Computed values

r2SCAN on r2SCAN+rVV10 geometries gives a surface As atom (bonded to 2 Ga and In; 0.2 Å below the surface's top heavy atom; one of 3 alike) of bare, unpassivated (110) In0.5Ga0.5As (remark: the alloy is an ordered stand-in) an initial-state Bader charge of As (no core hole) of -0.63 e and an As Bader charge (core-hole state, incl. hole charge) of -0.69 e.
DFT-r2SCAN predicts that the (As_Ge–O_i) defect complex in diamond-cubic Ge (at the measured lattice, charge +1, atom: As with 4 Ge at 2.44 to 2.50 Å and 1 O at 2.85 Å, part of the defect) has a ground-state partial charge on arsenic from Bader analysis of -0.39 e.